Computed values

1. monoclinic Hf2NbTe6 in C2/m: r²SCAN+D3(BJ) formation energy from the elements -0.78 eV atom⁻¹
2. rhombohedral LiOsF6 in R-3: DFT (PBEsol) formation energy from the elements -2.13 eV atom⁻¹
3. tetragonal Sc5GeTe4 in I4/m: r²SCAN+SOC (remark: doubtful: it includes the strain energy of another functional's geometry) formation energy from the elements -1.28 eV atom⁻¹
4. orthorhombic CaAg2GeS4 in I222: BEEF-vdW (remark: doubtful: it includes the strain energy of another functional's geometry) formation energy from the elements -0.75 eV atom⁻¹
5. In6BiSb2Se3 in C2/m: r2SCAN meta-GGA formation energy from the elements -0.33 eV atom⁻¹
6. tetragonal Hf2FePdSb2 in I-42d: r2SCAN meta-GGA formation energy from the elements -0.63 eV atom⁻¹
7. B4Si4Ge4AsP3 in P-4: PET-OMat-S (machine-learned potential) formation energy from the elements -0.05 eV atom⁻¹
8. monoclinic ScBi3S6 in P21/m: HSE06 hybrid DFT (remark: doubtful: it includes the strain energy of another functional's geometry) formation energy from the elements -0.73 eV atom⁻¹